| Compound | Space group | Case | Theory | Remark | Result |
|---|---|---|---|---|---|
| isolated system of one neutral helium atom and one neutral krypton atom | - | lowest state found, classical two-body scattering using the repulsive portion of V(R), COM collision energy | scalar-relativistic LDA | the same calculation in r2SCAN missed its lab check on noble gases' repulsion below 80 eV | cross section for momentum transfer at an energy of 100 eV 1.62 Å²; cross section for momentum transfer at an energy of 300 eV 0.759 Å²; cross section for momentum transfer at an energy of 1000 eV 0.276 Å²; cross section for momentum transfer at an energy of 3000 eV 0.0968 Å² |
| isolated system of one neutral calcium atom and one neutral rhodium atom | - | zero of energy at infinitely separated atoms, lowest electronic state obtained | scalar-relativistic Hartree-Fock | not checked against measurements | interatomic potential energy U(r) at r = 2 Å 2.180 eV |
| cyclo[CH(CH3)CH2CH2CH2CH2] adsorbed on Si-terminated PtSi(011) (axes b < a < c) | - | - | r2SCAN+rVV10//rev-vdW-DF2 | the same calculation in rev-vdW-DF2 missed its lab check on binding energies | ΔG_ads (harmonic approximation, 200 °C, 10 Pa) 0.65 eV; ΔG_ads (harmonic approximation, 300 °C, 10 Pa) 0.90 eV; ΔG_ads (harmonic approximation, 400 °C, 10 Pa) 1.14 eV |
| 4H-silicon carbide | - | defect pair of a Si vacancy and H in an interstitial position, 4H polytype, charge -2, spin 1/2, on the quasi-cubic site of Si, about C1 symmetry, nucleus: C with 4 Si at 1.88 to 1.90 Å, 2.91 Å from the atom with the most spin | r2SCAN on HSE06 geometries | in a test radical the isotropic part was over 25% off the all-electron value | isotropic ¹³C hyperfine coupling constant 20.6 MHz; dipolar ¹³C hyperfine coupling constant T (A∥ = a_iso + 2T) 4.42 MHz |
| SiH₃(OAc) → SiH₃ + OAc (gas phase) | - | - | CCSD(T)//ωB97X-D3(BJ) | not checked against measurements | dissociation energy at 0 K 4.91 eV |
| surface reaction CH₃CH(CH₃)O_ads → CH₃C(CH₃)O_ads + H_ads on TiN(100), N/Ti termination | - | - | harmonic transition-state theory on optB88-vdW//rev-vdW-DF2 | the same calculation in rev-vdW-DF2 missed its lab check on barriers | log10(k1/s⁻¹), forward step, T = 200 °C 0.9; log10(k1/s⁻¹), forward step, T = 300 °C 3.2; log10(k1/s⁻¹), forward step, T = 400 °C 4.7; log10 of the reverse rate constant in s⁻¹ at 300 °C, per site at unit coverages 13.0 |
| SiH2(NMe2)2 adsorbed on β-Si3N4(0001) with 6.0 NH2 and 6.0 NH per nm² | - | molecular adsorption, coverage 0.67 nm⁻² | ωB97M-V//r2SCAN+rVV10 | not checked against measurements | adsorption energy (negative if bound) -0.60 eV |
| glassy InGaZnO₄ | - | Ga atom (bonded to 4 O at 1.83 to 1.88 Å), quenched structure 4, no defects | r2SCAN with semicore states | such values missed their lab check; a learned potential made the glass | ⁷¹Ga quadrupolar coupling constant C_Q 16.8 MHz |
| pseudomorphic Al film on Pd(110) | - | - | RPBE | the same calculation in r2SCAN+rVV10 missed its lab check on wetting; the program warned about an electronic state; the slab's magnetism may be an artefact | formation energy per atom of monolayer 1 relative to the unstrained bulk metal (negative = wetting) -1.87 eV; energy per atom to add ML 2, referenced to strain-free bulk metal 0.09 eV; energy per atom to add ML 3, referenced to strain-free bulk metal -0.23 eV; difference in surface energy between the 1 ML-covered and clean substrate, film atoms referenced to the bulk metal -2.68 J/m²; Eb per atom at 1 ML vs. free atoms (positive = bound) 5.03 eV; subsurface burial energy of the first monolayer, per atom (negative if burial is favored) -0.29 eV |
| ordered Mg₀.₅Cd₀.₅Ag | Fm3̄m | J ⟂ [110] within the (001) surface plane, single crystal, Fuchs-Sondheimer-type diffuse surfaces with p = 0 | r2SCAN + a Boltzmann size-effect model | not checked against measurements; its bulk resistivity comes from a calculation that missed its lab check | ρ(295 K) of a square wire, w = h = 5 nm 25.1 μΩ-cm; ρ(295 K) of a square wire, w = h = 10 nm 14.6 μΩ-cm; ρ(295 K) of a square wire, w = h = 20 nm 9.27 μΩ-cm |
| bare (111)-oriented aluminum surface | - | C atom (in CO; bonded to O, and to Al of the surface) of the adsorbed product of the step Mo(CO)6 → Mo(CO)5* + CO*, adsorbate coverage of 0.91 per nm² | RPBE ΔSCF on r2SCAN+rVV10 geometries | its lab check passed, but had no case like this; the product may have lower forms | C 1s core-level binding energy relative to EF (calibrated against one experimental peak) 285.63 eV |
| amorphous 3:1:2 indium-gallium-zinc oxide | - | In atom (bonded to 5 O; 2.66 Å from the defect) at interstitial H (charge -1; as a hydroxyl; nearest metals Ga at 2.4 Å, In at 2.6 Å, In at 2.7 Å, Zn at 3.3 Å and In at 3.6 Å) | LAK on r2SCAN geometries | such values missed their lab check, which had only other elements; a learned potential made the glass; it may ionize in a larger cell; metals trap two of the electrons, and in HSE06 such forms are almost never as stable as charge +1 | C_Q(¹¹⁵In) 96 MHz |
| hydrolytic cleavage of the Si–H bond in SiHF₂-H in liquid water | - | microsolvated by 3 additional waters, in pure water, associative channel | PBE0-D3(BJ)/SMD//B3LYP-D4 | this method missed its lab check; a structure keeps a stray imaginary mode | ΔG(INT) vs. separated reactants (adduct, 25 °C) 18.3 kJ/mol |
| clean Cu₂O(111) | - | ordered monolayer of the carboxylic acid C11H5F17O2 (R-COOH → RCOO* + H*, R = 1H,1H,2H,2H-perfluorodecyl, H* on a surface anion) | BEEF-vdW on rev-vdW-DF2 geometries | this kind of calculation missed its lab check; a non-stoichiometric surface may be more stable; at one density or more, includes a rearrangement of the surface; at one density or more, protons moved, so the layer isn't quite the equation's product; at one density or more, the reference surface relaxed to a lower form | surface coverage that minimizes the energy per molecule (out of 1.61, 2.15 and 3.23) 3.23 molecules/nm² |
| the reaction CHCHO* → HCO* + CH* on Cu(111) | - | - | RPBE//rev-vdW-DF2 | not checked against measurements | ΔEr (each adsorbed species calculated separately) 1.77 eV |
| gaseous Se(iPr)2 | - | name: diisopropylselenium | binary-encounter-Bethe (BEB) theory on Hartree-Fock orbitals with an ωB97M-V threshold | not checked against measurements | σ_ion (total, electron impact, 50 eV) 19.6 Å²; σ_ion (total, electron impact, 70 eV) 20.5 Å²; σ_ion (total, electron impact, 100 eV) 19.7 Å²; σ_ion (total, electron impact, 200 eV) 15.3 Å²; σ_ion (total, electron impact, 500 eV) 8.82 Å²; σ_ion (total, electron impact, 1000 eV) 5.31 Å² |
| aqueous oxidation of the Si-Si bond of SiF-Si under the dimer of a nine-atom cage cut from Si(100) and capped with H (a cluster model of silicon) by HO2⁻ | - | stepwise oxidation mechanism, 3 additional explicit waters, etchant concentration 1 mol/L | PBE0-D3(BJ)/SMD//B3LYP-D4 | this method missed its lab check | free energy of activation ΔG_act (25 °C, max. rise from reactants or any prior minimum) 32.8 kJ/mol; common logarithm of the transition-state theory (TST) rate per bond per second in 1 molar etchant at 25 °C 7.1 |
| a-HfO₂ surface, no adsorbates | - | ligand transfer O* + Hacnac → O-H* + acnac* (acnac = 4-iminopent-2-en-2-olate), which hands acnac to a top Hf atom (originally bonded to 5 O), 1.19 nm² slab cell | RPBE//r2SCAN+rVV10 | not checked against measurements; one patch of a glass that a learned potential made | E_ads of the reactant prior to reaction (more negative = stronger binding) -0.89 eV; reaction energy ΔEr from the isolated reactants to the product -0.75 eV; reaction energy (from the separated reactants to the product, in the surface's lowest form found) -1.23 eV |
| the gas-phase dissociation Mo(iPrCp)2H → Mo(iPrCp)H + iPrCp | - | - | B2GP-PLYP-D3(BJ)//ωB97X-D3(BJ) | not checked against measurements; a ground state's spin is unsure | dissociation energy at 0 K 5.29 eV |
| bare (110)-oriented molybdenum surface | - | C atom (bonded to 3 H and O) of intact adsorbed SiMe3(OMe), adsorbate coverage of 0.89 per nm² | r2SCAN ΔSCF on r2SCAN+rVV10 geometries | not checked against measurements | core-level C 1s binding-energy shift (relative to C bonded to 3 H and O in gaseous SiMe3(OMe), after adding the adsorbate-free surface's work function) -0.94 eV; initial-state part of the C 1s shift (relative to C bonded to 3 H and O in gaseous SiMe3(OMe), after adding the adsorbate-free surface's work function) 1.86 eV; final-state (screening) part of the C 1s shift (relative to C bonded to 3 H and O in gaseous SiMe3(OMe), after adding the adsorbate-free surface's work function) -2.80 eV |
| reaction RuCp2* + H* → Ru(Cp)* + CpH* on Ru(0001) | - | - | rev-vdW-DF2 | this method missed its lab check; the path may rise further; only an estimate, as no saddle converged | activation barrier with respect to the separately adsorbed reactants 0.99 eV |
| dissociative ionization of gas-phase BCl(OH) by electron impact to give B(OH)⁺ + Cl + 2e⁻ | - | - | B2GP-PLYP-D3(BJ)//ωB97X-D3(BJ) | not checked against measurements | 0 K thermochemical threshold energy 12.68 eV |
| amorphous SiO2 with 4.1 OH per nm² | - | reaction O-H* + Mo(NtBu)2(NMe2)2 → O-Mo(NtBu)2(NMe2)* + HNMe2 (Mo(NtBu)2(NMe2)2 = bis(tert-butylimido)bis(dimethylamido)molybdenum) at a full inhibitor layer of acetic acid (bound by AcOH + OH* → C2H3O2* + H2O; 3.4 per nm²), 1.45 nm² cell, gas at 10 Pa | transition-state theory on rev-vdW-DF2//r2SCAN+rVV10 | not checked against measurements; an unconfirmed saddle; one patch of a glass that a learned potential made; the separated products may be too high; the slab has a lower form; with estimated vibrations | log10 of the net rate per site in s⁻¹ at 150 °C, ignoring competing reactions -7.1; log10 of the net rate per site in s⁻¹ at 250 °C, ignoring competing reactions -6.9; log10 of the net rate per site in s⁻¹ at 350 °C, ignoring competing reactions -6.8 |
| gas-phase dissociation PO(OMe)2⁺ → P(OMe)2 + O⁺ | - | - | ωB97M-V//ωB97X-D3(BJ) | not checked against measurements | dissociation energy (T = 0 K) 11.87 eV |
| atomic F adsorbed on clean Co(0001) | - | 1.19 adsorbates per nm² | r2SCAN+rVV10 | - | shortest bond from adsorbate F to surface Co 2.02 Å |
| the reactant complex of the gas-phase protolysis TiBr4 + HN(CH3)2 → Ti(N(CH3)2)Br3 + HBr | - | singlet | PW6B95-D3(BJ)//ωB97X-D3(BJ) | not checked against measurements | H − H(separated reactants) at 298 K -75.0 kJ/mol |
| the aqueous cleavage of the Ga-Sb bond of GaCl2(H2O)-SbH2 (a cluster model of GaSb) by water | - | 3 further explicit waters, in pure water, hydrolysis | LC-ωPBE-D3(BJ)/SMD//B3LYP-D4 | this method missed its lab check; the metal has fewer neighbors than in many solids, so may react far more easily than its film; the metal may hold too few waters; ωB97M-V's barriers on metals are below measured ones | free energy of activation ΔG_act (25 °C, max. rise from reactants or any prior minimum) 78.0 kJ/mol; log10 of the Eyring rate constant per bond (s⁻¹) in pure water at 25 °C -0.9 |
| cleavage of the Si–N bond by aqueous HF₂⁻ in the Si(NH₂)₃-NHCH₃ cluster model of SiCN | - | microsolvated by 3 extra waters, 1 mol/L etchant, associative route | ωB97M-V/C-PCM//B3LYP-D4 | this method missed its lab check; the change with temperature is unreliable; ωB97M-V's Si-N barriers are far below those from measured etch rates | common logarithm of the transition-state theory (TST) rate per bond per second in 1 molar etchant at 80 °C 4.4 |
| monoclinic (P21/c) HfO2 with Ti on 18.8% of the cation sites | - | stress-free, one quasi-random Hf26Ti6O64 cell | r2SCAN meta-GGA | not checked against measurements | energy above the polar orthorhombic phase (Pca2_1) -74.4 meV per formula unit |
| IrF₃* -> IrF₂* + F* on IrSi(011) with Si termination, in the b < a < c setting | - | - | harmonic transition-state theory on RPBE//rev-vdW-DF2 | further bonds break past the saddle | log10(k1/s⁻¹), forward step, T = 200 °C 12.2; log10(k1/s⁻¹), forward step, T = 300 °C 12.4; log10(k1/s⁻¹), forward step, T = 400 °C 12.5; log10 of the reverse rate constant in s⁻¹ at 300 °C, per site at unit coverages 1.1 |
| bulk crystalline ZnF₂ | P42/mnm | etch reaction ZnF2(s) + 2 NH3(g) → ZnF2(NH3)2(g) | r2SCAN+rVV10 | - | total reaction energy per atom removed 1.01 eV |
| free-standing (010)-cut slab of Pbca TiO₂ (brookite) containing 4 layers of metal atoms | - | indices in the a, b, c = 9.2, 5.4, 5.1 Å setting, adsorbate-free | r2SCAN+rVV10 | not checked against measurements | longitudinal surface stress along the 5.12 Å edge of the surface cell (negative if compressive) 0.69 N/m; surface stress σs perpendicular to the 5.12 Å cell vector (negative if compressive) -2.17 N/m; absolute off-diagonal component of the surface stress tensor, with one axis along the 5.12 Å cell edge 0.00 N/m |